With rev-vdW-DF2, we obtain for Hf2Te3 in I-4m2 an E_f of -0.55 eV per atom.